Relaxed structures from a DFT study of interstitial Pt at the 90° Shockley partial in Si (Fd-3m)

They can include metastable forms and reference structures, such as a clean host or a free molecule. Learned potentials proposed many of the starting structures, and made any amorphous part.

The defect in the dipole's cell (PtSi576), relaxed in r2SCAN:
577
Lattice="18.8433 -18.9121 -0.0004 21.0148 18.9121 -0.0003 0 0 15.3992" pbc="T T T"
Si 16.446 -13.006 0.04
Si 23.085 -12.985 0.043
Si 18.663 -12.211 0.036
Si 25.257 -12.145 0.039
Si 11.927 -9.854 0.026
Si 7.474 -6.65 0.045
Si 9.706 -5.788 0.042
Si 31.888 -2.927 0.048
Si 30.688 5.862 0.004
Si 32.939 6.659 0.032
Si 26.249 9.061 0.001
Si 28.487 9.867 0.027
Si 15.187 12.15 0.032
Si 21.763 12.202 0.027
Si 23.975 12.997 0.039
Si 21.007 -16.152 0.09
Si 16.539 -15.367 0.08
Si 9.697 -3.372 0.063
Si 5.076 -2.746 0.098
Si 38.036 -0.406 0.118
Si 35.808 0.378 0.104
Si 35.34 2.72 0.084
Si 8.642 2.899 0.127
Si 4.339 3.572 0.096
Si 23.883 15.356 0.076
Si 19.477 16.142 0.055
Si 4.745 -0.391 0.25
Si 2.489 0.402 0.174
Si 32.035 -0.631 0.41
Si 9.088 0.621 0.527
Si 11.355 0.629 1.424
Si 15.735 -0.401 1.695
Si 24.648 0.403 1.734
Si 19.891 -3.554 1.836
Si 13.147 -3.478 1.823
Si 26.475 -3.536 1.85
Si 15.446 -2.747 1.823
Si 22.127 -2.744 1.834
Si 22.39 -0.392 1.772
Si 28.83 -0.403 1.764
Si 17.995 0.388 1.764
Si 18.274 2.737 1.823
Si 24.949 2.749 1.843
Si 11.77 2.911 1.785
Si 20.51 3.541 1.839
Si 13.984 3.596 1.807
Si 14.047 5.935 1.847
Si 15.268 -9.879 1.923
Si 21.95 -9.84 1.92
Si 28.521 -9.792 1.873
Si 17.505 -9.082 1.915
Si 24.148 -9.023 1.915
Si 30.745 -6.775 1.873
Si 17.547 -6.713 1.877
Si 24.177 -6.675 1.882
Si 13.083 -5.859 1.877
Si 19.781 -5.915 1.873
Si 26.386 -5.886 1.868
Si 35.159 -2.938 1.95
Si 28.689 -2.771 1.858
Si 27.243 3.493 1.855
Si 20.625 5.899 1.873
Si 27.321 5.872 1.892
Si 16.255 6.696 1.87
Si 22.856 6.696 1.884
Si 9.682 6.804 1.864
Si 16.283 9.038 1.909
Si 22.897 9.059 1.917
Si 11.902 9.819 1.87
Si 18.484 9.832 1.914
Si 25.126 9.849 1.929
Si 18.459 12.182 1.949
Si 17.69 -16.158 2.005
Si 19.886 -15.355 2.007
Si 19.783 -12.998 1.964
Si 15.269 -12.266 1.954
Si 21.982 -12.196 1.961
Si 10.809 -9.029 1.951
Si 10.826 -6.624 1.954
Si 32.934 -6.001 1.968
Si 6.32 -5.883 1.976
Si 32.943 -3.659 2.013
Si 6.251 -3.512 2.011
Si 8.471 -2.648 2.024
Si 34.878 -0.626 1.979
Si 31.686 2.736 1.988
Si 5.436 2.769 2.03
Si 34.054 3.387 1.983
Si 7.563 3.664 2.039
Si 34.042 5.805 1.962
Si 7.505 5.996 1.969
Si 29.578 6.644 1.954
Si 29.599 9.043 1.954
Si 25.11 12.219 1.96
Si 20.652 12.989 1.958
Si 20.556 15.344 1.995
Si 22.747 16.146 2.009
Si 1.421 -0.406 2.094
Si 39.026 0.394 2.079
Si 5.809 0.423 2.199
Si 30.938 0.512 2.203
Si 8.088 -0.311 2.386
Pt 32.678 -1.044 2.656
Si 12.371 -0.306 3.418
Si 14.663 0.402 3.595
Si 12.026 -2.649 3.739
Si 19.069 -0.408 3.696
Si 25.549 -0.396 3.725
Si 21.32 0.401 3.709
Si 27.747 0.373 3.662
Si 14.989 2.746 3.724
Si 10.769 3.761 3.735
Si 18.624 -9.861 3.843
Si 25.227 -9.819 3.842
Si 14.16 -9.062 3.843
Si 20.84 -9.063 3.838
Si 27.424 -9.039 3.799
Si 14.194 -6.679 3.804
Si 20.871 -6.705 3.803
Si 27.433 -6.716 3.789
Si 29.653 -6.026 3.785
Si 16.447 -5.912 3.796
Si 23.084 -5.899 3.8
Si 29.656 -3.712 3.771
Si 16.547 -3.548 3.754
Si 23.178 -3.546 3.767
Si 18.807 -2.76 3.758
Si 25.392 -2.752 3.763
Si 28.3 2.692 3.822
Si 21.592 2.751 3.763
Si 17.212 3.531 3.751
Si 23.849 3.547 3.773
Si 17.319 5.887 3.79
Si 23.96 5.909 3.807
Si 10.775 6.067 3.776
Si 12.993 6.744 3.776
Si 19.535 6.686 3.802
Si 26.211 6.684 3.822
Si 19.575 9.041 3.836
Si 12.999 9.065 3.797
Si 15.2 9.824 3.841
Si 21.787 9.843 3.847
Si 21.004 -16.156 3.938
Si 16.511 -15.382 3.908
Si 16.431 -13.019 3.881
Si 23.081 -12.991 3.891
Si 18.65 -12.222 3.879
Si 25.253 -12.153 3.887
Si 11.922 -9.864 3.871
Si 7.475 -6.652 3.895
Si 9.707 -5.79 3.891
Si 9.7 -3.373 3.912
Si 5.076 -2.747 3.948
Si 35.303 2.708 3.905
Si 4.337 3.568 3.944
Si 30.673 5.838 3.918
Si 32.926 6.644 3.887
Si 26.249 9.062 3.851
Si 28.488 9.864 3.881
Si 15.177 12.155 3.89
Si 21.762 12.202 3.88
Si 17.363 12.95 3.893
Si 23.975 12.996 3.89
Si 17.295 15.288 3.945
Si 23.883 15.355 3.928
Si 19.446 16.145 3.931
Si 31.793 -2.881 4.009
Si 37.924 -0.416 3.995
Si 35.63 0.349 3.991
Si 2.489 0.4 4.023
Si 8.644 2.9 3.976
Si 30.631 3.443 3.963
Si 4.745 -0.392 4.099
Si 9.094 0.622 4.374
Si 31.098 -0.515 4.464
Si 11.359 0.629 5.272
Si 28.899 -0.664 5.387
Si 15.737 -0.401 5.547
Si 17.997 0.386 5.617
Si 11.77 2.912 5.635
Si 28.519 -9.791 5.722
Si 30.737 -6.776 5.721
Si 17.553 -6.702 5.727
Si 24.146 -6.712 5.729
Si 26.349 -5.95 5.712
Si 13.085 -5.861 5.725
Si 19.784 -5.911 5.725
Si 19.887 -3.553 5.692
Si 26.387 -3.623 5.691
Si 13.149 -3.479 5.672
Si 28.591 -2.947 5.68
Si 15.447 -2.748 5.673
Si 22.119 -2.746 5.693
Si 22.333 -0.392 5.665
Si 24.555 0.421 5.659
Si 18.275 2.734 5.674
Si 24.922 2.761 5.713
Si 20.51 3.54 5.692
Si 27.211 3.522 5.738
Si 13.983 3.596 5.656
Si 14.047 5.935 5.697
Si 20.625 5.897 5.723
Si 16.255 6.694 5.72
Si 22.856 6.696 5.736
Si 9.683 6.805 5.713
Si 11.902 9.818 5.721
Si 17.671 -16.158 5.842
Si 19.872 -15.361 5.848
Si 13.082 -13.026 5.812
Si 19.772 -13.006 5.81
Si 15.308 -12.22 5.803
Si 21.971 -12.209 5.808
Si 21.935 -9.857 5.768
Si 15.288 -9.849 5.772
Si 17.519 -9.065 5.764
Si 24.13 -9.051 5.763
Si 10.81 -9.032 5.801
Si 10.828 -6.626 5.803
Si 32.918 -5.979 5.815
Si 6.322 -5.884 5.825
Si 35.001 -2.77 5.844
Si 34.167 3.515 5.839
Si 27.309 5.892 5.76
Si 7.505 5.997 5.818
Si 29.567 6.659 5.831
Si 16.283 9.036 5.759
Si 22.898 9.058 5.767
Si 29.597 9.053 5.816
Si 18.484 9.827 5.769
Si 25.127 9.849 5.781
Si 18.458 12.175 5.81
Si 25.112 12.218 5.81
Si 20.648 12.993 5.809
Si 32.873 -3.644 5.904
Si 6.254 -3.513 5.859
Si 8.474 -2.648 5.872
Si 1.408 -0.406 5.932
Si 39.004 0.395 5.913
Si 31.933 2.694 5.877
Si 5.439 2.77 5.878
Si 7.565 3.665 5.887
Si 20.555 15.35 5.85
Si 22.747 16.148 5.859
Si 34.572 -0.429 5.964
Si 5.819 0.425 6.042
Si 8.094 -0.31 6.232
Si 32.289 0.363 6.233
Si 12.372 -0.306 7.268
Si 27.996 0.316 7.371
Si 14.663 0.402 7.447
Si 25.709 -0.401 7.506
Si 27.424 -6.728 7.64
Si 29.644 -6.048 7.641
Si 16.448 -5.91 7.648
Si 29.648 -3.744 7.617
Si 16.545 -3.547 7.607
Si 23.188 -3.538 7.621
Si 18.804 -2.76 7.614
Si 25.406 -2.748 7.608
Si 12.028 -2.649 7.588
Si 19.049 -0.408 7.565
Si 21.289 0.404 7.591
Si 14.987 2.747 7.574
Si 28.374 2.664 7.619
Si 21.583 2.752 7.622
Si 17.21 3.528 7.601
Si 23.838 3.555 7.64
Si 10.768 3.762 7.585
Si 17.319 5.882 7.638
Si 10.775 6.068 7.626
Si 12.994 6.744 7.626
Si 12.999 9.066 7.647
Si 16.448 -12.998 7.733
Si 23.078 -12.993 7.739
Si 18.664 -12.21 7.731
Si 25.251 -12.157 7.736
Si 11.926 -9.855 7.725
Si 18.633 -9.85 7.695
Si 25.223 -9.824 7.693
Si 14.165 -9.056 7.694
Si 20.847 -9.056 7.69
Si 27.42 -9.047 7.652
Si 14.195 -6.675 7.656
Si 20.878 -6.698 7.655
Si 7.476 -6.647 7.748
Si 23.092 -5.894 7.651
Si 9.709 -5.789 7.741
Si 23.955 5.916 7.665
Si 19.534 6.682 7.652
Si 26.205 6.694 7.684
Si 32.942 6.657 7.737
Si 19.577 9.036 7.686
Si 26.249 9.069 7.708
Si 15.199 9.831 7.685
Si 21.787 9.843 7.694
Si 28.487 9.871 7.737
Si 15.173 12.166 7.729
Si 21.765 12.202 7.726
Si 17.35 12.991 7.724
Si 23.977 12.997 7.737
Si 21.002 -16.154 7.78
Si 16.547 -15.359 7.767
Si 9.702 -3.373 7.761
Si 31.776 -2.867 7.825
Si 5.08 -2.744 7.793
Si 37.939 -0.403 7.843
Si 35.348 2.749 7.774
Si 8.643 2.901 7.825
Si 30.71 3.391 7.777
Si 4.335 3.567 7.789
Si 30.703 5.806 7.75
Si 17.257 15.346 7.762
Si 23.889 15.356 7.773
Si 19.433 16.154 7.774
Si 4.752 -0.389 7.936
Si 2.499 0.404 7.852
Si 35.667 0.389 7.861
Si 9.094 0.623 8.223
Si 31.325 -0.588 8.251
Si 11.358 0.63 9.121
Si 29.066 -0.606 9.199
Si 15.728 -0.401 9.404
Si 26.434 -3.583 9.535
Si 13.147 -3.478 9.524
Si 19.895 -3.547 9.544
Si 28.65 -2.892 9.521
Si 15.445 -2.747 9.526
Si 22.13 -2.741 9.544
Si 22.403 -0.392 9.493
Si 17.984 0.388 9.48
Si 24.667 0.402 9.459
Si 18.268 2.735 9.527
Si 24.96 2.75 9.546
Si 11.769 2.913 9.485
Si 20.502 3.539 9.546
Si 13.982 3.599 9.508
Si 14.045 5.939 9.549
Si 15.292 -9.844 9.623
Si 21.946 -9.845 9.62
Si 28.519 -9.793 9.574
Si 17.524 -9.06 9.616
Si 24.142 -9.036 9.614
Si 30.741 -6.782 9.575
Si 17.557 -6.697 9.579
Si 24.165 -6.693 9.58
Si 13.085 -5.859 9.577
Si 19.79 -5.906 9.577
Si 26.371 -5.921 9.563
Si 27.262 3.488 9.554
Si 20.622 5.894 9.573
Si 27.329 5.869 9.594
Si 16.255 6.692 9.565
Si 22.849 6.701 9.588
Si 9.682 6.803 9.564
Si 16.285 9.033 9.598
Si 22.897 9.062 9.617
Si 11.903 9.814 9.574
Si 18.482 9.838 9.607
Si 25.124 9.856 9.631
Si 18.456 12.191 9.637
Si 17.7 -16.145 9.696
Si 19.895 -15.349 9.701
Si 13.089 -13.019 9.666
Si 19.786 -12.994 9.661
Si 15.317 -12.214 9.655
Si 21.983 -12.198 9.659
Si 10.813 -9.027 9.652
Si 10.828 -6.623 9.655
Si 32.923 -5.981 9.659
Si 6.321 -5.874 9.673
Si 32.867 -3.646 9.722
Si 6.256 -3.506 9.706
Si 35.005 -2.769 9.697
Si 8.476 -2.646 9.72
Si 39.062 0.411 9.733
Si 31.959 2.657 9.728
Si 5.433 2.77 9.727
Si 34.181 3.521 9.694
Si 7.561 3.665 9.737
Si 7.503 5.996 9.669
Si 29.588 6.637 9.663
Si 29.605 9.042 9.658
Si 25.112 12.224 9.659
Si 20.652 12.993 9.652
Si 20.559 15.348 9.684
Si 22.752 16.149 9.7
Si 1.444 -0.402 9.765
Si 34.641 -0.419 9.83
Si 5.816 0.425 9.889
Si 8.093 -0.309 10.08
Si 32.361 0.321 10.107
Si 12.363 -0.306 11.12
Si 28.079 0.321 11.215
Si 14.652 0.403 11.299
Si 12.024 -2.649 11.44
Si 19.077 -0.407 11.405
Si 25.773 -0.393 11.351
Si 21.335 0.4 11.421
Si 14.984 2.746 11.425
Si 10.766 3.762 11.436
Si 18.641 -9.842 11.546
Si 25.227 -9.818 11.544
Si 14.169 -9.052 11.545
Si 20.855 -9.048 11.541
Si 27.424 -9.039 11.502
Si 14.198 -6.671 11.507
Si 20.888 -6.69 11.506
Si 27.433 -6.718 11.491
Si 29.653 -6.035 11.492
Si 16.452 -5.907 11.499
Si 23.104 -5.884 11.502
Si 29.667 -3.728 11.468
Si 16.549 -3.544 11.458
Si 23.21 -3.528 11.47
Si 18.811 -2.757 11.464
Si 25.434 -2.735 11.456
Si 28.396 2.67 11.471
Si 21.595 2.752 11.463
Si 17.206 3.532 11.453
Si 23.852 3.547 11.469
Si 17.316 5.887 11.488
Si 23.959 5.91 11.504
Si 10.774 6.068 11.478
Si 12.991 6.749 11.481
Si 19.533 6.682 11.497
Si 26.21 6.687 11.514
Si 19.578 9.035 11.522
Si 12.997 9.072 11.505
Si 26.249 9.066 11.548
Si 15.205 9.816 11.526
Si 21.787 9.844 11.543
Si 21.006 -16.151 11.637
Si 16.568 -15.347 11.618
Si 16.461 -12.988 11.585
Si 23.082 -12.989 11.592
Si 18.675 -12.201 11.582
Si 25.254 -12.152 11.588
Si 11.929 -9.849 11.575
Si 7.473 -6.642 11.591
Si 9.707 -5.787 11.591
Si 9.698 -3.372 11.612
Si 5.083 -2.744 11.642
Si 35.815 0.413 11.649
Si 35.377 2.758 11.618
Si 30.734 3.388 11.619
Si 4.338 3.571 11.644
Si 30.715 5.807 11.595
Si 32.95 6.665 11.589
Si 28.485 9.877 11.572
Si 15.189 12.143 11.561
Si 21.767 12.203 11.572
Si 17.364 12.976 11.565
Si 23.978 12.999 11.586
Si 17.284 15.327 11.594
Si 23.892 15.357 11.618
Si 19.455 16.148 11.611
Si 31.807 -2.885 11.668
Si 38.036 -0.4 11.66
Si 2.506 0.406 11.703
Si 8.64 2.901 11.676
Si 4.755 -0.388 11.788
Si 31.401 -0.609 12.138
Si 9.085 0.623 12.076
Si 11.351 0.629 12.974
Si 29.133 -0.587 13.077
Si 15.733 -0.4 13.246
Si 22.426 -0.389 13.339
Si 17.993 0.389 13.315
Si 24.698 0.404 13.302
Si 11.766 2.91 13.335
Si 28.521 -9.785 13.426
Si 30.74 -6.755 13.438
Si 17.562 -6.693 13.429
Si 24.175 -6.684 13.431
Si 13.084 -5.858 13.427
Si 19.795 -5.902 13.426
Si 26.383 -5.908 13.415
Si 26.456 -3.569 13.388
Si 13.146 -3.477 13.373
Si 19.905 -3.544 13.392
Si 28.674 -2.866 13.373
Si 15.444 -2.746 13.374
Si 22.144 -2.736 13.391
Si 18.274 2.738 13.373
Si 24.955 2.754 13.387
Si 20.51 3.542 13.389
Si 27.243 3.505 13.382
Si 13.98 3.595 13.357
Si 14.045 5.934 13.397
Si 20.624 5.9 13.421
Si 27.321 5.882 13.432
Si 16.253 6.694 13.417
Si 22.855 6.697 13.433
Si 9.683 6.808 13.416
Si 11.9 9.834 13.432
Si 18.49 9.816 13.449
Si 13.103 -13.008 13.515
Si 19.785 -12.994 13.515
Si 15.327 -12.206 13.506
Si 21.983 -12.196 13.512
Si 15.298 -9.838 13.474
Si 21.949 -9.841 13.471
Si 17.529 -9.055 13.466
Si 10.812 -9.026 13.501
Si 24.146 -9.029 13.465
Si 10.827 -6.622 13.505
Si 32.948 -6.026 13.494
Si 6.32 -5.881 13.524
Si 32.924 -3.709 13.524
Si 35.048 -2.8 13.524
Si 34.205 3.536 13.541
Si 7.506 5.999 13.52
Si 29.571 6.671 13.482
Si 16.284 9.035 13.452
Si 22.897 9.059 13.465
Si 29.598 9.062 13.493
Si 25.127 9.849 13.478
Si 18.472 12.158 13.47
Si 25.11 12.219 13.509
Si 20.657 12.988 13.5
Si 20.576 15.345 13.526
Si 22.763 16.149 13.547
Si 17.693 -16.149 13.555
Si 19.889 -15.35 13.558
Si 6.251 -3.51 13.56
Si 8.47 -2.647 13.573
Si 1.455 -0.401 13.621
Si 34.828 -0.431 13.57
Si 39.079 0.41 13.593
Si 31.989 2.693 13.574
Si 5.436 2.772 13.58
Si 7.563 3.667 13.589
Si 5.807 0.424 13.747
Si 32.639 0.394 13.822
Si 8.085 -0.31 13.935
Si 12.367 -0.306 14.968
Si 14.659 0.403 15.145
Si 28.11 0.351 15.08
Si 19.069 -0.407 15.244
Si 25.794 -0.39 15.207
Si 27.449 -6.691 15.347
Si 16.449 -5.909 15.347
Si 29.691 -3.638 15.343
Si 16.547 -3.546 15.304
Si 23.216 -3.526 15.32
Si 18.807 -2.758 15.308
Si 25.446 -2.73 15.309
Si 12.024 -2.648 15.289
Si 21.321 0.402 15.252
Si 14.987 2.746 15.273
Si 28.36 2.705 15.299
Si 21.595 2.753 15.31
Si 17.21 3.533 15.3
Si 23.854 3.546 15.318
Si 10.767 3.761 15.286
Si 17.318 5.889 15.339
Si 10.775 6.066 15.327
Si 12.993 6.743 15.327
Si 13.001 9.064 15.348
Si 18.635 -9.85 15.397
Si 25.235 -9.807 15.395
Si 14.164 -9.056 15.394
Si 20.851 -9.051 15.391
Si 27.433 -9.02 15.354
Si 14.196 -6.674 15.357
Si 20.888 -6.692 15.355
Si 29.663 -5.969 15.358
Si 23.104 -5.883 15.351
Si 30.656 3.477 15.396
Si 23.96 5.909 15.354
Si 19.535 6.686 15.35
Si 26.212 6.682 15.367
Si 19.575 9.042 15.382
Si 15.204 9.82 15.384
Si 21.787 9.843 15.394
Si 17.383 12.923 15.395
Si 17.342 15.25 15.394
